1T-cobalt ditelluride, 2D sheet, number of layers: 1 | vdW-DF-C09 | density of states within about 0.2 eV of the Fermi energy 0.713 states/eV per atom
CsRbSnI6 (F-43m), Sb at the Sn position (SbSn), 1/4 substitution | DFT (PBE) | total spin moment per cell 0.907 μB | max. atomic spin moment ms 0.101 μB
YAuGe (11-20) surface (P6_3mc), 8.9 Å thick | DFT (PBE) | γ_surf 1.23 J/m²
RbLi4La (11-20) surface (P6/mmm), 7.8 Å thick | DFT (PBEsol) | vacuum work function 2.71 eV
tungsten phosphide (I4_1md), neutral W-site vacancy (VW), 36-atom simulation cell, W-rich chemical potentials | optB88-vdW (remark: doubtful: it includes the strain energy of another functional's geometry) | formation enthalpy -0.26 eV
KTlCl2 (10-10) surface (P-3m1), 7.5 Å thick | DFT-LDA | VBM depth below vacuum 6.34 eV
beta-gallium oxide (100) surface (C2/m), 6.0 Å thick | PBE0@PBE | theoretical direct band gap 4.724 eV [measured: bulk Ga2O3 (β, C2/m): smallest direct gap = 4.9 eV (ARPES)]
Ti2AlN (P63/mmc), neutral H interstitial, 32-atom cell | DFT (PBEsol) | density of states within about 0.4 eV of the Fermi energy 0.438 states/eV per atom
W2S3Se (P3m1), Cl substituting for S (site 5 of 6), 16.7% Cl | PBE+D3(BJ) | lattice constant a 3.169 angstrom | cell parameter along the c axis 25.07 angstrom | ⟨d⟩ from the doped site to its 3 NNs 2.586 angstrom | atomic volume change ΔΩ/Ω0 1.040 %
Zn2NCl (R3m) | PBE+D3(BJ) | cell volume per atom 16.5 Å³/atom
TiCuAl2 (P4/mmm), (110) surface, 8.1 Å film | DFT (PBE) | density of states within about 0.2 eV of the Fermi energy 0.579 states/eV per atom
Mg4ZnO5 (R-3m), N at the O position (NO) (site 3 of 3), 1/20 substitution | DFT (PBE) | substitutional energy 5.08 eV
rutile tin dioxide (001) surface, 4.9 Å thick | r2SCAN meta-GGA (remark: doubtful: it includes the strain energy of another functional's geometry) | γ_surf 2.40 J/m²
Mg2CdO3 (10-10) surface (P-3m1), 5.4 Å thick | DFT (PBE) (remark: doubtful: the gap is so narrow that the bands may be crossed or inverted) | theoretical energy band gap 0.09 eV
cubic strontium titanate (Pm-3m), neutral Ti on the Sr site (TiSr), 40-atom supercell, elemental reference states | DFT (PBE) | formation enthalpy 4.72 eV
ZrSiC2 (P3m1), neutral C vacancy (next to 1 Si and 3 Zr), 32-atom cell, from the pure elements | r2SCAN meta-GGA | formation enthalpy 1.47 eV